r2SCAN predicts that BaPdPtGa5 (space group Imm2) has a D(EF) of 0.28 per eV per atom.
r2SCAN+rVV10 predicts that Rb2CaPbSb2 (space group Ibam) has an atomic volume of 40.1 A^3/atom.